1. orthorhombic ordered BeSe0.5S0.5 [Cmmm]: HSE06 theoretical density 3.272 g cm⁻³, average nearest-neighbour interatomic distance 2.129 Å, lattice parameter along the a axis 8.460 Å, lattice parameter b 8.720 Å, lattice constant c 3.551 Å, average nearest-neighbor distance around S (CN = 4) 2.111 Å
2. trigonal ordered ZrTe0.25Se1.75 [P3m1]: r²SCAN+D3(BJ) theoretical density 5.484 g cm⁻³, average nearest-neighbour interatomic distance 2.699 Å, lattice parameter along the a axis 7.620 Å, lattice constant c 6.294 Å, average nearest-neighbor distance around Te (CN = 3) 2.894 Å, average nearest-neighbor distance around Se (CN = 3) 2.691 Å
3. trigonal SrBePH [P3m1]: r²SCAN theoretical density 3.478 g cm⁻³, average nearest-neighbour interatomic distance 1.888 Å, lattice parameter along the a axis 3.900 Å, lattice constant c 4.661 Å, Sr-site bond length averaged over the 3 nearest neighbours 2.333 Å
4. monoclinic In3AlNAs3 [Cm]: r²SCAN theoretical density 5.444 g cm⁻³, average nearest-neighbour interatomic distance 2.308 Å, lattice parameter along the a axis 13.38 Å, lattice parameter b 4.058 Å, lattice constant c 6.962 Å, ∠(a, c) of the conventional cell 99.85 °
5. cubic Li3Ga [Fm-3m]: r²SCAN theoretical density 2.363 g cm⁻³, average nearest-neighbour interatomic distance 2.744 Å, lattice parameter along the a axis 6.337 Å, Li-site bond length averaged over the 8 nearest neighbours 2.744 Å
6. tetragonal WCo4Al3 [I4/mmm]: r²SCAN theoretical density 8.626 g cm⁻³, average nearest-neighbour interatomic distance 2.496 Å, lattice parameter along the a axis 4.103 Å, lattice constant c 11.45 Å, Co-site bond length averaged over the 8 nearest neighbours 2.501 Å
7. cubic CaTiIrIn [F-43m]: PBEsol theoretical density 9.208 g cm⁻³, average nearest-neighbour interatomic distance 2.849 Å, lattice parameter along the a axis 6.580 Å, Ca-site bond length averaged over the 8 nearest neighbours 2.849 Å
8. trigonal Li2AlF6 [P-3m1]: PBEsol theoretical density 1.620 g cm⁻³, average nearest-neighbour interatomic distance 1.793 Å, lattice parameter along the a axis 5.640 Å, lattice constant c 5.760 Å, Li-site bond length averaged over the 12 nearest neighbours 3.123 Å